| formula | space group | case | theory | result |
|---|---|---|---|---|
| Sc2Cs2SO3 | R-3m, #166 | - | DFT-PBE | density 3.279 g/cm³; mean distance to the nearest neighbour 2.460 Å; lattice constant a 6.329 Å; lattice constant c 19.08 Å; mean distance from the Sc site to its 3 nearest neighbours 1.934 Å |
| ordered BaZr0.5Ti0.5O3 | Amm2, #38 | +1% (001) biaxial strain | DFT-PBE | hole mass (harmonic mean over directions) 1.302 m_e; energy relative to the unstrained cell 2.585 meV/atom; mean in-plane stress, positive in tension 2.764 GPa |